Computed values

compound	space group	method	σ_abs/V for a small spherical nanoparticle in water at λ = 400–700 nm [μm²/μm³]	σ_abs/V for a small spherical nanoparticle in water at λ = 700–1350 nm [μm²/μm³]
Au2Zn3Ga	Pmc2_1, orthorhombic	r²SCAN	10	2.3
SnTaTe2	P-6m2, hexagonal	r2SCAN+rVV10	15	6.5
SrPd3P2	C2/m	r²SCAN	26	6.5
IrZnIn2	P63/mmc	r²SCAN	13	7.0
MgIn8Sn2	P4/mmm	r²SCAN	4.4	1.2
Sc2Mg2PtCuZn2	P-4m2, tetragonal	r²SCAN	27	4.7
Ba2Pd6ZnP	R-3m, rhombohedral	r²SCAN	19	4.5
Sc4PtCu2Ag	R-3m, rhombohedral	r²SCAN	28	7.6
Ta2Ni3Ir3	Pmmm	r²SCAN	7.4	2.9
InSn3Se4	P4/mmm, tetragonal	r2SCAN+rVV10	9.7	3.5
Au5Zn2	C2/c	r²SCAN	26	1.6
YSc2PtGa3Ge2	Amm2, orthorhombic	r²SCAN	11	4.2
KAu3In4	P4/mmm, tetragonal	r²SCAN	19	3.5
MgPt6Sb	Fm-3m, cubic	r²SCAN	10	4.7
Y2Zn5Ga3	P-4m2, tetragonal	r²SCAN	13	5.2
Ti3Ir4Al	Pmma, orthorhombic	r²SCAN	8.9	4.6
Pd3Ag2Au4	C2/m, monoclinic	r²SCAN	21	5.9
CaMgAgSn2	I-4m2	r²SCAN	13	8.8
La2Ir9Al16	Immm, orthorhombic	r²SCAN	16	6.0
Hf4WIn3	P4/mmm	r²SCAN	12	4.2
Ge3Se2S	C2/m, monoclinic	r²SCAN	6.7	1.5
V5W3	Cmmm, orthorhombic	r²SCAN	11	4.9
MgRh6Ir	Fm-3m, cubic	r²SCAN	9.0	1.6
Ta4C2SbAs	P-6m2, hexagonal	r²SCAN	14	4.4